Calculated properties

According to transition-state theory on rev-vdW-DF2//r2SCAN+rVV10, the reaction N-AlEt2* + N2H4 → N-AlEt(NHNH2)* + C2H6 (co-reactant's ligand exchange; following N-H* + AlEt3 → N-AlEt2* + C2H6; the grafted Al is bonded to one N and two NH2 of the surface) on (0001)-oriented beta-Si3N4 with surface concentrations of 6.0 NH2/nm2 and 6.0 NH/nm2 (1.50 nm² cell) (remark: r2SCAN+rVV10 missed its lab check on barriers; a higher saddle may lie on the way) has a base-10 logarithm of the forward reaction rate constant (s⁻¹) from the adsorbed complex at 100 °C of -6.0, a base-10 logarithm of the forward reaction rate constant (s⁻¹) from the adsorbed complex at 200 °C of -2.0, a base-10 logarithm of the forward reaction rate constant (s⁻¹) from the adsorbed complex at 300 °C of 0.6 and a base-10 logarithm of the forward reaction rate constant (s⁻¹) from the adsorbed complex at 400 °C of 2.4. At the transition-state theory on r2SCAN+rVV10 level, the reaction O-H* + Ti(C5Me5)(OMe)3 → O-Ti(OMe)3* + C5Me5H (first ligand exchange) on α-cristobalite SiO2(101) surface with 4.9 single silanol groups/nm² (1.63 nm² cell) (remark: this method missed its lab check on barriers) shows a base-10 logarithm of the forward reaction rate constant (s⁻¹) from the adsorbed complex at 100 °C of -1.7, a base-10 logarithm of the forward reaction rate constant (s⁻¹) from the adsorbed complex at 200 °C of 1.4, a base-10 logarithm of the forward reaction rate constant (s⁻¹) from the adsorbed complex at 300 °C of 3.4 and a base-10 logarithm of the forward reaction rate constant (s⁻¹) from the adsorbed complex at 400 °C of 4.8. At the transition-state theory on ωB97M-V//r2SCAN+rVV10 level, the reaction OH* + phenol → OPh* + H2O (surface group's replacement) on hydroxylated β-Ga2O3(010) surface (5.8 terminal OH nm⁻², 5.8 bridging OH nm⁻²) (1.37 nm² cell) (remark: not checked against measurements; the barrier may be largely the molecule's release from another site; the products lie above the transition state) shows a log10 of the surface reaction rate constant in s⁻¹, starting from the adsorbed state, at 100 °C of 4.9, a log10 of the surface reaction rate constant in s⁻¹, starting from the adsorbed state, at 200 °C of 6.6, a log10 of the surface reaction rate constant in s⁻¹, starting from the adsorbed state, at 300 °C of 7.7 and a log10 of the surface reaction rate constant in s⁻¹, starting from the adsorbed state, at 400 °C of 8.5. At the transition-state theory on HSE06-D3(BJ)//r2SCAN+rVV10 level, the reaction C2H5* + H* → C2H6(g) (recombinative desorption) at two bonded surface atoms (Ga-C2H5 and As-H) on otherwise clean GaAs(111)A-2x2 (1.66 nm² cell) (remark: r2SCAN+rVV10 missed its lab check on barriers; a higher saddle may lie on the way) shows a base-10 logarithm of the barrier-crossing rate constant in s⁻¹ at 400 °C of 2.4, a base-10 logarithm of the barrier-crossing rate constant in s⁻¹ at 550 °C of 4.3 and a base-10 logarithm of the barrier-crossing rate constant in s⁻¹ at 700 °C of 5.7. At the transition-state theory on HSE06-D3(BJ)//r2SCAN+rVV10 level, the reaction O-AlMeCl* + H2O → O-AlCl(OH)* + CH4 (co-reactant's ligand exchange; following O-H* + AlMe2Cl → O-AlMeCl* + CH4; the grafted Al is bonded to one O and one OH of the surface) on a-HfO2 (6.7 OH/nm²) (1.19 nm² cell) (remark: r2SCAN+rVV10 missed its lab check on barriers; one patch of a glass that a learned potential made; the barrier may be largely the molecule's release from another site) shows a base-10 logarithm of the forward reaction rate constant (s⁻¹) from the adsorbed complex at 300 °C of 3.3 and a base-10 logarithm of the forward reaction rate constant (s⁻¹) from the adsorbed complex at 400 °C of 4.6. According to transition-state theory on HSE06-D3(BJ)//r2SCAN+rVV10 with a ωB97M-V cluster correction, the etch step (*Si)2(*SiH)Si(NH2) + H2O(g) + H2O(g) → (*Si)2Si(NH2)(OH) + *SiH2 + H2O(g) (H2O breaking the Si-Si dimer bond, with a second H2O as the proton's relay) on Si(100)-(2×1) surface with one NH2 and one H per dimer (all NH2 on the same side of the dimer row) (1.18 nm² cell) (remark: r2SCAN+rVV10 missed its lab check on barriers; the saddle may be that of another motion) has a log10 k (k in s⁻¹, reaction from the adsorbed state, 25 °C) of -15.7, a log10 k (k in s⁻¹, reaction from the adsorbed state, 250 °C) of -4.1 and a log10 k (k in s⁻¹, reaction from the adsorbed state, 600 °C) of 2.1. According to transition-state theory on rev-vdW-DF2//r2SCAN+rVV10, the reaction N-AlMe(OiPr)* + NH2 → N-Al(OiPr)(CH2)* + NH3 (hydrogen abstraction by a radical; following N-H* + AlMe2(OiPr) → N-AlMe(OiPr)* + CH4; the grafted Al is bonded to one N and one NH2 of the surface) on NH2/H-terminated AlN(10-10) (one NH2 per surface Al, one H per surface N) (0.93 nm² cell) (remark: not checked against measurements) has a base-10 logarithm of the forward reaction rate constant (s⁻¹) from the adsorbed complex at 100 °C of 11.1, a base-10 logarithm of the forward reaction rate constant (s⁻¹) from the adsorbed complex at 200 °C of 11.6, a base-10 logarithm of the forward reaction rate constant (s⁻¹) from the adsorbed complex at 300 °C of 11.9 and a base-10 logarithm of the forward reaction rate constant (s⁻¹) from the adsorbed complex at 400 °C of 12.1. At the transition-state theory on HSE06-D3(BJ)//r2SCAN+rVV10 level, the reaction CH3* + H* → CH4(g) (recombinative desorption) at two top atoms that face each other across a trough (Ga-CH3 and N-H) on otherwise clean GaN(10-10) surface (1.32 nm² cell) (remark: r2SCAN+rVV10 missed its lab check on barriers) shows a base-10 logarithm of the barrier-crossing rate constant in s⁻¹ at 700 °C of 5.5, a base-10 logarithm of the barrier-crossing rate constant in s⁻¹ at 900 °C of 6.8 and a base-10 logarithm of the barrier-crossing rate constant in s⁻¹ at 1100 °C of 7.7. According to transition-state theory on RPBE//r2SCAN+rVV10, the reaction F* + H* → HF(g) (recombinative desorption) at two top atoms that face each other across a trough (Ge-F and Ge-H) on Si(110) surface with all other surface sites capped by H (1.25 nm² cell) (remark: r2SCAN+rVV10 missed its lab check on barriers; the products lie above the transition state) has a base-10 logarithm of the barrier-crossing rate constant in s⁻¹ at 400 °C of 1.6, a base-10 logarithm of the barrier-crossing rate constant in s⁻¹ at 600 °C of 4.5, a base-10 logarithm of the barrier-crossing rate constant in s⁻¹ at 800 °C of 6.3 and a base-10 logarithm of the barrier-crossing rate constant in s⁻¹ at 1000 °C of 7.6. According to transition-state theory on HSE06-D3(BJ)//r2SCAN+rVV10, the reaction O-SnBr3* + H2O → O-SnBr2(OH)* + HBr (co-reactant's ligand exchange; following O-H* + SnBr4 → O-SnBr3* + HBr; the grafted Sn is bonded to one O and one OH of the surface) on hydroxylated rutile SnO2(110) with terminal OH at 4.7 nm⁻² and bridging OH at 4.7 nm⁻² (1.29 nm² cell) (remark: r2SCAN+rVV10 missed its lab check on barriers; sensitive to the slab's thickness; the products lie above the transition state) has a log10 of the surface reaction rate constant in s⁻¹, starting from the adsorbed state, at 300 °C of 4.4 and a log10 of the surface reaction rate constant in s⁻¹, starting from the adsorbed state, at 400 °C of 5.6. According to transition-state theory on RPBE//r2SCAN+rVV10, the reaction Ga(C2H5)2* → GaC2H5* + H* + C2H4(g) (β-hydride elimination; the group's β H atom goes to a surface In atom that is bonded to its site) at two bonded surface atoms (In-H and As-Ga(C2H5)2) on otherwise clean InAs(110) surface (1.57 nm² cell) (remark: not checked against measurements) has a base-10 logarithm of the barrier-crossing rate constant in s⁻¹ at 400 °C of 1.3, a base-10 logarithm of the barrier-crossing rate constant in s⁻¹ at 550 °C of 3.4 and a base-10 logarithm of the barrier-crossing rate constant in s⁻¹ at 700 °C of 4.8. At the transition-state theory on HSE06-D3(BJ)//r2SCAN+rVV10 level, the reaction CoCp(CO)2 → Co(C5H5)(CO)* + CO (neutral ligand's displacement) on hydroxylated α-Al2O3(0001), with 15.3 bridging OH per nm² (1.37 nm² cell) (remark: not checked against measurements; a spin crossing wasn't calculated; a structure isn't fully relaxed; its electronic state is in doubt) shows a log10 of the surface reaction rate constant in s⁻¹, starting from the adsorbed state, at 300 °C of 1.4 and a log10 of the surface reaction rate constant in s⁻¹, starting from the adsorbed state, at 400 °C of 3.3.